{"compound": "wet-chemical oxidation of the germanium–silicon bond in Ge(OH)₃–SiH₃ (SiGe cluster model) by aqueous peracetic acid", "system": "pathway other than the lowest located, oxidation via two or more elementary steps, 3 additional waters treated explicitly, 1 molar etchant", "method": "ωB97M-V/C-PCM//B3LYP-D4", "remark": "this method missed its lab check; ωB97M-V's barriers for Ge and SiGe are far above those from measured etch rates", "ΔG‡ at 25 °C (maximum rise in G from the reactants or any prior minimum) [kJ mol⁻¹]": 73.3}
{"compound": "reaction Si(OH)₃-OH + H2O (Si–O cleavage, aq)", "system": "6 additional explicit water molecules, pure water, associative mechanism", "method": "r2SCAN-D4/SMD//B3LYP-D4", "remark": "this method missed its lab check", "ΔG‡ at 25 °C (maximum rise in G from the reactants or any prior minimum) [kJ mol⁻¹]": 63.5, "log10 k (Eyring, per bond, k in s⁻¹, 25 °C, pure water)": 1.7}
{"compound": "In–P oxidation by H₂O₂(aq) in InP modeled as the In(OH)₂(H₂O)-PH₂ cluster", "system": "stepwise oxidation mechanism, 6 additional explicit waters, etchant concentration 1 mol/L", "method": "LC-ωPBE-D3(BJ)/SMD//B3LYP-D4", "remark": "this method missed its lab check; the metal has fewer neighbors than in many solids, so may react far more easily than its film; the metal may hold too few waters; ωB97M-V's barriers on metals are below measured ones", "ΔG‡ at 25 °C (maximum rise in G from the reactants or any prior minimum) [kJ mol⁻¹]": 149.1, "log10 of the reaction rate per bond in 1/s from the Eyring equation at 25 °C with 1 M etchant": -13.3}
{"compound": "rupture of the Si–F bond on acid (H₃O⁺) hydrolysis of Si(OH)₃-F in water", "system": "plus 6 explicit H2O, etchant conc. 1 M, proceeding associatively", "method": "LC-ωPBE-D3(BJ)/SMD//B3LYP-D4", "remark": "this method missed its lab check; probably too high, as the hydronium must stay beside the bond", "ΔG‡ at 25 °C (maximum rise in G from the reactants or any prior minimum) [kJ mol⁻¹]": 76.7, "log10 of the reaction rate per bond in 1/s from the Eyring equation at 25 °C with 1 M etchant": -0.6}
{"compound": "Si-H bond oxidation by H₂SO₅ in water, with the Si(OSiH₃)(SiH₃)₂-H cluster representing silicon's native oxide", "system": "3 more explicit waters, c(etchant) = 1 mol/L, etchant preassembled, oxidation in one step", "method": "LC-ωPBE-D3(BJ)/SMD//B3LYP-D4", "remark": "this method missed its lab check", "ΔG‡ at 25 °C (maximum rise in G from the reactants or any prior minimum) [kJ mol⁻¹]": 145.7, "log10 k (Eyring, per bond, k in s⁻¹, 25 °C, 1 M preassociated etchant)": -12.7}
{"compound": "aqueous oxidation of the Ge-H bond of GeH2(GeH3)-H (a cluster model of germanium) by H2O2 with F⁻", "system": "3 more explicit waters, c(etchant) = 1 mol/L, etchant preassembled, oxidation in one step", "method": "LC-ωPBE-D3(BJ)/SMD//B3LYP-D4", "remark": "this method missed its lab check; B3LYP-D4 and ωB97M-V disagree, so the saddle may be misplaced; ωB97M-V's barriers for Ge and SiGe are far above those from measured etch rates", "ΔG‡ at 25 °C (maximum rise in G from the reactants or any prior minimum) [kJ mol⁻¹]": 191.9, "log10 k (Eyring, per bond, k in s⁻¹, 25 °C, 1 M preassociated etchant)": -20.8}
{"compound": "aqueous Si-Si bond oxidation reaction SiH(SiH₃)₂-SiH₃ + H₂O₂ (cluster model of silicon)", "system": "without additional explicit water molecules, one-step (concerted) oxidation, etchant at 1 M", "method": "r2SCAN-D4/SMD//B3LYP-D4", "remark": "this method missed its lab check; another saddle is lower in this method", "ΔG‡ at 25 °C (maximum rise in G from the reactants or any prior minimum) [kJ mol⁻¹]": 153.3, "log10 of the reaction rate per bond in 1/s from the Eyring equation at 25 °C with 1 M etchant": -14.1}
{"compound": "Si–N bond cleavage by F⁻ in the silicon nitride cluster model Si(OH)₃-NHSiH₃ in aqueous solution", "system": "plus 2 explicit H2O, etchant conc. 1 M, proceeding associatively", "method": "DLPNO-CCSD(T)/CBS//B3LYP-D4 plus ωB97M-V/SMD solvation", "remark": "this method missed its lab check; ωB97M-V's Si-N barriers are far below those from measured etch rates", "ΔG‡ at 25 °C (maximum rise in G from the reactants or any prior minimum) [kJ mol⁻¹]": 51.5, "log10 of the reaction rate per bond in 1/s from the Eyring equation at 25 °C with 1 M etchant": 3.8}
{"compound": "aqueous cleavage of the Si-Sb bond of SiH2(OH)-SbH2 (a cluster model of antimony-doped silicon) by acid hydrolysis with H3O⁺", "system": "plus 3 explicit H2O, etchant conc. 1 M, proceeding associatively", "method": "ωB97M-V/C-PCM//B3LYP-D4", "remark": "this method missed its lab check; probably too high, as the hydronium must stay beside the bond", "ΔG‡ at 25 °C (maximum rise in G from the reactants or any prior minimum) [kJ mol⁻¹]": 125.9, "log10 of the reaction rate per bond in 1/s from the Eyring equation at 25 °C with 1 M etchant": -9.3}
{"compound": "aqueous cleavage of the Si-P bond of SiH2(OH)-PH2 (a cluster model of phosphorus-doped silicon) by F⁻ with NH4⁺", "system": "3 additional explicit water molecules, 1 M preassociated etchant, alternative associative pathway, not the lowest path found", "method": "DLPNO-CCSD(T)/CBS//B3LYP-D4 plus ωB97M-V/SMD solvation", "remark": "this method missed its lab check", "ΔG‡ at 25 °C (maximum rise in G from the reactants or any prior minimum) [kJ mol⁻¹]": 46.8}
{"compound": "the aqueous oxidation of the Ge-Si bond of Ge(OH)3-SiH3 (a cluster model of SiGe) by HO2⁻", "system": "3 further explicit waters, etchant at 1 mol/L, multistep oxidation", "method": "PBE0-D3(BJ)/SMD//B3LYP-D4", "remark": "this method missed its lab check; ωB97M-V's barriers for Ge and SiGe are far above those from measured etch rates", "Gibbs free energy barrier at 25 °C (largest rise from the reactants or any preceding minimum, including off-path minima) [kJ mol⁻¹]": 65.1, "log10 of the reaction rate per bond in 1/s from the Eyring equation at 25 °C with 1 M etchant": 1.4}
{"compound": "wet-etch reaction in which aqueous OH⁻ breaks the Si-Si bond of silicon modeled as a Si(SiH₃)F₂-SiH₃ cluster", "system": "1 further explicit water, etchant at 1 mol/L, associative path", "method": "ωB97M-V/SMD//B3LYP-D4", "remark": "this method missed its lab check; with so few waters the barrier may be far off", "ΔG‡ at 25 °C (maximum rise in G from the reactants or any prior minimum) [kJ mol⁻¹]": 39.0, "log10 of the reaction rate per bond in 1/s from the Eyring equation at 25 °C with 1 M etchant": 6.0}